DFT results

| Compound | Space group | System | Theory | Remark | Seebeck coefficient at 600 K (doping 1e+18 per cm³) [μV/K] | Seebeck coefficient at 600 K (doping 1e+19 per cm³) [μV/K] | Seebeck coefficient at 600 K (doping 1e+20 per cm³) [μV/K] | Seebeck coefficient at 600 K (doping 1e+21 per cm³) [μV/K] |
|---|---|---|---|---|---|---|---|---|
| BaPd | Cmcm | holes | r2SCAN + SOC | The undoped crystal's own electrons and holes change the coefficient by 10 μV/K or more up to 10²⁰ per cm³ at 300 K, up to 10²¹ at 600 K and up to 10²¹ at 900 K, and the second set's often at heavier doping and lower temperature too. Those values hang on the overlap, and on giving electrons and holes the same relaxation time | 21 | 22 | 33 | 54 |